r²SCAN+D3(BJ) gives uranyl metaborate (UB2O6) (#5) a mean spacing of the layers of 4.354 Å.

HSE06+D3 gives AsP5 (#8) a mean spacing of the layers of 5.327 Å.

r²SCAN+D3(BJ) predicts that B2NAs (C2) has a mean spacing of the layers of 4.429 Å.

HSE06+D3 gives SnPt2S2Se4 (C2/m) a mean spacing of the layers of 5.691 Å.

r²SCAN+D3(BJ) predicts that Pt2Se3Te (#11) has a mean spacing of the layers of 10.48 Å.

HSE06+D3 predicts that Hf2S3Te (Pm) has a mean spacing of the layers of 6.399 Å.

r²SCAN+rVV10 predicts that zinc molybdate (ZnMoO4) (#15) has a mean spacing of the layers of 6.159 Å.

r²SCAN+rVV10 gives PbGeI4 (#12) a mean spacing of the layers of 6.985 Å.

r²SCAN+D3(BJ) predicts that In3Ga3STe5 (#8) has a mean spacing of the layers of 7.559 Å.

HSE06+D3 predicts that Sn2S3Te (#12) has a mean spacing of the layers of 6.390 Å.

HSE06+D3 gives LuInI6 (#5) a mean spacing of the layers of 7.151 Å.

rVV10 predicts that Mo2VSe6 (#8) has a mean spacing of the layers of 6.391 Å.